Simulation summary

r²SCAN+rVV10 run on BiS2 (space group P21), (100) surface, ending in S over S and BiS finished: offset of occupied surface levels above the VB edge = 0.14 eV, isotropic part of the surface stress tensor (positive for tension) = 0.0 N/m
r2SCAN run on Cu₂BaSi₂O₇ (space group No. 62), (100)-oriented surface, O-terminated, with half a layer of Ba₂Si₄, 2 O and 2 O beneath finished: offset of occupied surface levels above the VB edge = 0.19 eV, lowest empty surface level below the bottom of the conduction band = 0.40 eV, isotropic part of the surface stress tensor (positive for tension) = 0.7 N/m
r2SCAN run on ZnSrAsF (space group No. 129), (101)-oriented surface, As-terminated, with ZnF beneath finished: offset of occupied surface levels above the VB edge = 0.13 eV, isotropic part of the surface stress tensor (positive for tension) = 0.6 N/m
r2SCAN run on BaMoO₄ (barium molybdate) (space group No. 141), (110)-oriented surface, terminated by 2 O, with BaMo beneath finished: offset of occupied surface levels above the VB edge = 0.36 eV, isotropic part of the surface stress tensor (positive for tension) = 0.7 N/m
r²SCAN+rVV10 run on Ca₄GeSe₅ (space group No. 79), (110)-oriented surface, terminated by half a layer of GeSe, with CaSe beneath finished: offset of occupied surface levels above the VB edge = 0.25 eV, isotropic part of the surface stress tensor (positive for tension) = 0.4 N/m
r2SCAN run on Ba₂V₂O₇ (barium pyrovanadate) (space group No. 2), (100)-oriented surface, terminated by half a layer of O, with O beneath finished: offset of occupied surface levels above the VB edge = 0.49 eV, isotropic part of the surface stress tensor (positive for tension) = 0.3 N/m
r²SCAN+U run on Mn₃Na₂Cl₈ (space group No. 166), (11-23)-oriented surface, terminated by 0.5 Cl (out of 2 Cl), with half a layer of Mn, 1.5 Cl (out of 2 Cl) and Cl beneath finished: offset of occupied surface levels above the VB edge = 0.37 eV, isotropic part of the surface stress tensor (positive for tension) = 0.2 N/m
r2SCAN run on xenotime holmium orthophosphate, (110)-oriented surface, terminated by 2 O, with HoP beneath (remark: 4f levels left out) finished: offset of occupied surface levels above the VB edge = 0.49 eV, lowest empty surface level below the bottom of the conduction band = 0.84 eV, isotropic part of the surface stress tensor (positive for tension) = 2.1 N/m
r²SCAN+U run on rhombohedral iron(III) sulfate, (10-14)-oriented surface, O-terminated, with Fe₂O₃ beneath finished: offset of occupied surface levels above the VB edge = 0.16 eV, lowest empty surface level below the bottom of the conduction band = 0.24 eV, isotropic part of the surface stress tensor (positive for tension) = 0.4 N/m
r2SCAN run on CuCs₂F₆ (space group No. 139), (100)-oriented surface, terminated by 2 F, with Cs₂CuF₂ beneath finished: offset of occupied surface levels above the VB edge = 0.11 eV, isotropic part of the surface stress tensor (positive for tension) = 0.1 N/m
r²SCAN+rVV10 run on CsMgBr₃ (cesium magnesium tribromide) (space group No. 194), (21-30)-oriented surface, terminated by half a layer of Br, with Br (out of CsBr), Cs (out of CsBr), half a layer of Br and 2 Mg beneath finished: offset of occupied surface levels above the VB edge = 0.38 eV, isotropic part of the surface stress tensor (positive for tension) = -0.1 N/m
r2SCAN run on walstromite (Ca₂BaSi₃O₉), (010)-oriented surface, terminated by O (out of SiO), with BaO, Si (out of SiO) and O beneath finished: offset of occupied surface levels above the VB edge = 0.64 eV, lowest empty surface level below the bottom of the conduction band = 0.99 eV, isotropic part of the surface stress tensor (positive for tension) = 1.3 N/m
r²SCAN+U run on CrCsP₂O₇ (space group No. 14), (100)-oriented surface, O-terminated, with O beneath finished: offset of occupied surface levels above the VB edge = 0.26 eV, lowest empty surface level below the bottom of the conduction band = 0.62 eV, isotropic part of the surface stress tensor (positive for tension) = 1.5 N/m
r2SCAN run on ZnInGaO₄ (indium gallium zinc oxide) (space group No. 63), (010)-oriented surface, terminated by 2 O, with ZnGa beneath finished: offset of occupied surface levels above the VB edge = 0.76 eV, isotropic part of the surface stress tensor (positive for tension) = 0.3 N/m
r2SCAN run on CuLuO₂ (space group No. 166), (01-12)-oriented surface, O-terminated, with LuCu beneath finished: offset of occupied surface levels above the VB edge = 0.18 eV, isotropic part of the surface stress tensor (positive for tension) = 0.4 N/m
r2SCAN run on chalcopyrite copper aluminum sulfide, (102)-oriented surface, CuAlS₂-terminated, with CuAlS₂ beneath finished: offset of occupied surface levels above the VB edge = 0.38 eV, lowest empty surface level below the bottom of the conduction band = 0.77 eV, isotropic part of the surface stress tensor (positive for tension) = 0.3 N/m
r2SCAN run on Er₂SrO₄ (space group No. 62), (100)-oriented surface, terminated by half a layer of Sr, with O beneath (remark: 4f levels left out) finished: offset of occupied surface levels above the VB edge = 0.23 eV, lowest empty surface level below the bottom of the conduction band = 1.45 eV, isotropic part of the surface stress tensor (positive for tension) = 0.3 N/m
r²SCAN+rVV10 run on In₂Se₃ (diindium triselenide) (space group No. 9), (010)-oriented surface, In-terminated, with Se beneath finished: offset of occupied surface levels above the VB edge = 0.10 eV, isotropic part of the surface stress tensor (positive for tension) = 0.0 N/m
r2SCAN run on bridgmanite (MgSiO3) (space group Pnma), (120) surface, ending in O over O and MgO finished: offset of occupied surface levels above the VB edge = 0.21 eV, lowest empty surface level below the bottom of the conduction band = 1.43 eV, isotropic part of the surface stress tensor (positive for tension) = 0.8 N/m
r2SCAN run on MgGe₂O₅ (space group No. 2), (001)-oriented surface, terminated by half a layer of GeO₂, with O beneath finished: offset of occupied surface levels above the VB edge = 0.36 eV, lowest empty surface level below the bottom of the conduction band = 0.36 eV, isotropic part of the surface stress tensor (positive for tension) = 2.1 N/m
r2SCAN run on CeCsF₅ (space group No. 14), (10-1)-oriented surface, terminated by 3 F, with 2 F, F, CsCeF₃, Cs₂Ce₂F₂, CsCeF₃, F, 2 F and 2 F beneath finished: offset of occupied surface levels above the VB edge = 0.34 eV, lowest empty surface level below the bottom of the conduction band = 0.28 eV, isotropic part of the surface stress tensor (positive for tension) = 0.2 N/m
r²SCAN+rVV10 run on NaBC6H3F5 (space group P21), (10-2) surface, ending in F over H finished: offset of occupied surface levels above the VB edge = 0.31 eV, isotropic part of the surface stress tensor (positive for tension) = 0.1 N/m
r2SCAN run on LiNb3O8 (space group P21/c), (101) surface, ending in 4 O over 4 O and LiNb3 finished: offset of occupied surface levels above the VB edge = 0.49 eV, lowest empty surface level below the bottom of the conduction band = 0.25 eV, isotropic part of the surface stress tensor (positive for tension) = -0.8 N/m
r2SCAN run on CaSrN₂ (space group No. 12), (31-1)-oriented surface, Ca-terminated, with Sr₂N₄ beneath finished: offset of occupied surface levels above the VB edge = 0.11 eV, isotropic part of the surface stress tensor (positive for tension) = 1.0 N/m
r²SCAN+rVV10 run on Rb₂S₃ (rubidium trisulfide) (space group No. 36), (010)-oriented surface, Rb-terminated, with Rb and 2 S beneath finished: offset of occupied surface levels above the VB edge = 0.30 eV, isotropic part of the surface stress tensor (positive for tension) = 0.2 N/m
r2SCAN run on PdSO4 (space group C2/c), (110) surface, ending in half a plane of Pd over 2 O finished: offset of occupied surface levels above the VB edge = 0.11 eV, lowest empty surface level below the bottom of the conduction band = 0.46 eV, isotropic part of the surface stress tensor (positive for tension) = -0.1 N/m
r2SCAN run on BaVO₆P (space group No. 14), (010)-oriented surface, O-terminated, with Ba beneath finished: offset of occupied surface levels above the VB edge = 0.50 eV, isotropic part of the surface stress tensor (positive for tension) = 0.7 N/m
r2SCAN run on Ti3Sn2O10 (space group Cmm2), (100) surface, ending in 5 O over Ti6Sn4O10 finished: offset of occupied surface levels above the VB edge = 0.12 eV, isotropic part of the surface stress tensor (positive for tension) = 1.0 N/m